DFT results

formula, system, theory, remark, distance from Cl to the nearest host atom [Å], coordination number of Cl
one chlorine atom introduced into the amorphous Ta2N structure, "mean over cells, at the highest saddle of the easiest endless path", DFT (r2SCAN), a learned potential made the glass, 2.35, 7